Simulation summary

## glassy C79H21 (density 2.171 g/cm³)
r²SCAN+rVV10 results
remark: a learned potential made the glass
harmonic heat capacity (100 K): 0.138 J/(g K)
harmonic heat capacity (150 K): 0.289 J/(g K)
harmonic heat capacity (200 K): 0.462 J/(g K)
harmonic heat capacity (250 K): 0.645 J/(g K)
harmonic heat capacity (300 K): 0.825 J/(g K)
harmonic heat capacity (400 K): 1.15 J/(g K)

## amorphous Hf49La33Mg18 oxide
DFT (r2SCAN) results
remark: a learned potential made the glass
static dielectric constant: 21.055

## glassy Ge43Si27Te30 (at.%)
DFT (r2SCAN) results
remark: a learned potential made the glass
static dielectric constant: 19.039

## glassy Ge49Te11Se40 (at.%)
r²SCAN+rVV10 results
remark: a learned potential made the glass; this method failed its lab check; its conductivities tend to be low
Allen-Feldman thermal conductivity (600 K): 0.196 W/(m K)